Simulation summary

- copper monotelluride (space group P6_3/mmc): r2SCAN+D3(BJ) (remark: doubtful) ΔE (vs. Pmmn phase) 67.51 meV atom⁻¹
- tantalum pentoxide (space group Pbam): PBE ΔE (vs. Pmmn phase) 60.30 meV atom⁻¹
- ordered Hf0.5Zr0.5O2 (space group Cmmm): PBEsol ΔE (vs. Pmmn phase) 30.27 meV atom⁻¹
- nickel monosilicide (space group P6_3/mmc): PET-OMat-S (machine-learned potential) ΔE (vs. Pmmn phase) 78.86 meV atom⁻¹